Calculated properties

Ta3NbCr2N6 (P3) | GGA-PBE (remark: doubtful: it includes the strain energy of another functional's geometry) | enthalpy of mixing ΔH$_{mix}$ from the P$\bar{6}$ end members TaNbN$_{2}$ and TaCrN$_{2}$: -2.622 meV/atom